{"compound": "La₂MnRh₃Sb₄", "space_group": "C222", "system": "substitutional Co on the Rh site (Co_Rh) (5-fold site), 1 in 9", "method": "r²SCAN", "energy of substitution [eV]": 1.02}
{"compound": "Zr5Te4", "space_group": "I4/m", "system": "Cd substituting for Zr (12-fold site), 1 in 15", "method": "MACE-MPA-0 (machine-learned potential)", "energy of substitution [eV]": 1.51}
{"compound": "NbCr₄Ga", "space_group": "F-43m", "system": "substitutional Sn on the Ga site (Sn_Ga), 1 in 4", "method": "AM05", "energy of substitution [eV]": 0.23}
{"compound": "NiAg11Sn4", "space_group": "Pmm2", "system": "In substituting for Ag (site 1 of 7), 1 in 22", "method": "GGA-PBEsol", "energy of substitution [eV]": 0.32}
{"compound": "wolframite-type GaTaO₄", "system": "substitutional Ag on the Ta site (Ag_Ta), 1 in 8", "method": "LDA", "remark": "doubtful: it includes the strain energy of another functional's geometry", "energy of substitution [eV]": 12.95}
{"compound": "Mg₂Ge₂PAs₃", "space_group": "C2", "system": "substitutional In on the Ge site (In_Ge), 1 in 8", "method": "r²SCAN", "energy of substitution [eV]": 0.43}
{"compound": "C15 TiCo₂", "system": "substitutional Au on the Co site (Au_Co), 1 in 16", "method": "vdW-DF2", "remark": "doubtful: it includes the strain energy of another functional's geometry", "energy of substitution [eV]": 1.42}
{"compound": "Cu₃AsS₄", "space_group": "Pmn2₁", "system": "substitutional Hg on the Cu site (Hg_Cu) (site 1 of 2), 1 in 12", "method": "r²SCAN", "energy of substitution [eV]": 1.19}
{"compound": "hexagonal CdSe", "system": "substitutional Re on the Cd site (Re_Cd), 1 in 18", "method": "r²SCAN", "remark": "doubtful", "energy of substitution [eV]": 4.72}
{"compound": "ordered Sn₀.₁Ge₀.₉", "space_group": "I-4m2", "system": "substitutional Bi on the Sn site (Bi_Sn), 1 in 5", "method": "BLYP", "remark": "doubtful: it includes the strain energy of another functional's geometry", "energy of substitution [eV]": 0.53}
{"compound": "PdSe₂", "space_group": "Pa-3", "system": "substitutional Be on the Pd site (Be_Pd), 1 in 8", "method": "MACE-MPA-0 (machine-learned potential)", "energy of substitution [eV]": 0.43}
{"compound": "Pt2ZnGa2", "space_group": "P-3m1", "system": "Ag substituting for Zn, 1 in 6", "method": "GGA-PBEsol", "energy of substitution [eV]": 1.06}